Simulation summary

r²SCAN+rVV10 predicts that a freestanding ZrO2 membrane with (011) faces and 8 cation layers, derived from the polar oIII polymorph (Pca2_1) (polar axis c, with 1 × (O added as a peroxide) on each face per 38 Å² cell, faces named by its polarization as cut) (remark: not checked against measurements) has a polymorph energy of the bulk from which the slab was cut, measured from the monoclinic (P21/c) bulk of 34.8 meV per cation.

PBEsol on r²SCAN+rVV10 geometries predicts that a freestanding Hf0.5Zr0.5O2 membrane with (010) faces and 2 cation layers, derived from the polar oIII polymorph (Pca2_1) (polar axis c, Hf and Zr in alternate planes, in-plane lattice relaxed, with areas as cut, bare) (remark: not checked against measurements) has a polymorph energy of the bulk from which the slab was cut, measured from the monoclinic (P21/c) bulk of 55.2 meV per cation.

PBEsol on r²SCAN+rVV10 geometries gives a freestanding HfO2 membrane with (001) faces and 6 cation layers, derived from the polar oIII polymorph (Pca2_1) (polar direction c, O exchanged for NH at a coverage of 1 per 26 Å² per face, face signs follow the as-cut polarization) (remark: not checked against measurements) a polymorph energy of the bulk from which the slab was cut, measured from the monoclinic (P21/c) bulk of 60.0 meV per cation.